First-principles data

Formula & Space group & System & Method & Remark & Seebeck coefficient at 900 K (doping 1e+18 per cm³) [μV/K] & Seebeck coefficient at 900 K (doping 1e+19 per cm³) [μV/K] & Seebeck coefficient at 900 K (doping 1e+20 per cm³) [μV/K] & Seebeck coefficient at 900 K (doping 1e+21 per cm³) [μV/K] \\
\hline
NASICON-type MgTi₄(PO₄)₆ & - & p-type transport & HSE06+SOC & - & 725 & 526 & 329 & 135 \\
Cd₃Te₂S & P3m1 & p-type transport & r2SCAN+SOC & The undoped crystal's own electrons and holes change the coefficient by 10 μV/K or more up to 10¹⁸ per cm³ at 600 K and up to 10¹⁹ at 900 K, and the second set's often at heavier doping and lower temperature too. Those values, of which some even have their sign reversed, hang on the gap, and on giving electrons and holes the same relaxation time. r2SCAN usually makes a gap too narrow. HSE06 gives these bands a gap of 0.70 eV & -74 & 246 & 168 & 88 \\
LaP2 & Cc & holes & r2SCAN+SOC & The undoped crystal's own electrons and holes change the coefficient by 10 μV/K or more up to 10¹⁸ per cm³ at 600 K and up to 10¹⁹ at 900 K, and the second set's often at heavier doping and lower temperature too. Those values, of which some even have their sign reversed, hang on the gap, and on giving electrons and holes the same relaxation time. r2SCAN usually makes a gap too narrow. HSE06 gives these bands a gap of 1.02 eV & -266 & 344 & 289 & 128 \\
BaIn₂ & Imma & electron carriers & r2SCAN+SOC & The undoped crystal's own electrons and holes change the coefficient by 10 μV/K or more up to 10²⁰ per cm³ at 300 K, up to 10²¹ at 600 K and up to 10²¹ at 900 K, and the second set's often at heavier doping and lower temperature too. Those values, of which some even have their sign reversed, hang on the overlap, and on giving electrons and holes the same relaxation time. r2SCAN can close a real gap. HSE06 gives these bands no gap & 3 & 3 & 1 & -17 \\
SrWO₄ & P4/nbm & p-type transport & r2SCAN+SOC & - & 876 & 678 & 479 & 279 \\
cation-ordered wurtzite Zn₃WN₄ & - & electron carriers & HSE06+SOC & - & -807 & -609 & -411 & -219 \\
R-Nb2O5 & C2/m & holes & r2SCAN+SOC & - & 828 & 630 & 432 & 240 \\
ZrVO4F & C2/m & holes & r2SCAN+SOC & The holes are so heavy that they may hop rather than move in bands, which the calculation assumes & 812 & 614 & 415 & 212 \\